DFT results

At the PBE level, Fe₂W Laves phase shows a maximum atomic magnetic moment μ_max of 1.15 Bohr magnetons, a magnetic polarization J of 0.36 T and a spin polarization ratio at the Fermi energy (absolute value) of 35 %.

According to r2SCAN, CoRuSi₂ (space group P2₁) (remark: the magnetic order is undecided) has a maximum atomic magnetic moment μ_max of 1.05 Bohr magnetons, a magnetic polarization J of 0.00 T and an energy change from FM to the most stable non-FM ordering of -1 meV per magnetic atom.

According to r2SCAN, EuF2 (space group P63/mmc) has a maximum atomic magnetic moment μ_max of 6.73 Bohr magnetons, a magnetic polarization J of 1.95 T and an energy change from FM to the most stable non-FM ordering of 6 meV per magnetic atom.

At the r²SCAN+rVV10 level, CrMn₄S₅ (space group I4̄) (remark: the magnetic order is undecided) shows a maximum atomic magnetic moment μ_max of 4.09 Bohr magnetons and a magnetic polarization J of 0.00 T.

At the r²SCAN+U level, FeO₄Sc₂ (space group I4₁/amd) shows a maximum atomic magnetic moment μ_max of 3.41 Bohr magnetons, a magnetic polarization J of 0.00 T and an energy change from FM to the most stable non-FM ordering of -3 meV per magnetic atom.

At the r2SCAN level, Fe₂Si (space group P3̄m1) shows a maximum atomic magnetic moment μ_max of 2.83 Bohr magnetons, a magnetic polarization J of 0.00 T, a spin polarization ratio at the Fermi energy (absolute value) of 0.0 % and an energy change from FM to the most stable non-FM ordering of -27 meV per magnetic atom.

At the r2SCAN level, In₁₇Mo₄S₃₂ (space group Cmm2) (remark: the magnetic order is undecided) shows a maximum atomic magnetic moment μ_max of 0.18 Bohr magnetons and a magnetic polarization J of 0.01 T.

At the r2SCAN level, Fe₉Si₄Ti₃ (space group R3̄m) (remark: the magnetic order is undecided) shows a maximum atomic magnetic moment μ_max of 2.84 Bohr magnetons, a magnetic polarization J of 0.26 T, a spin polarization ratio at the Fermi energy (absolute value) of 98 % and an energy change from FM to the most stable non-FM ordering of 0.0 meV per magnetic atom.

According to PBE, SmNiO3 (space group Pnma) (remark: 4f moments left out) has a maximum atomic magnetic moment μ_max of 0.75 Bohr magnetons, a magnetic polarization J of 0.20 T, a spin polarization ratio at the Fermi energy (absolute value) of 4 % and an energy change from FM to the most stable non-FM ordering of 1 meV per magnetic atom.

At the r2SCAN level, O₆PdSb₂ (space group P4₂/mnm) shows a maximum atomic magnetic moment μ_max of 1.27 Bohr magnetons, a magnetic polarization J of 0.00 T and an energy change from FM to the most stable non-FM ordering of -41 meV per magnetic atom.

According to r²SCAN+U, Ba₂CoO₆Tc (space group Fm3̄m) has a maximum atomic magnetic moment μ_max of 2.63 Bohr magnetons, a magnetic polarization J of 0.18 T and an energy change from FM to the most stable non-FM ordering of 10 meV per magnetic atom.

At the r2SCAN level, Ag₅Fe₃O₁₀Zn₂ (space group C2/m) (remark: the magnetic order is undecided) shows a maximum atomic magnetic moment μ_max of 3.83 Bohr magnetons, a magnetic polarization J of 0.13 T, a spin polarization ratio at the Fermi energy (absolute value) of 6 % and an energy change from FM to the most stable non-FM ordering of -40 meV per magnetic atom.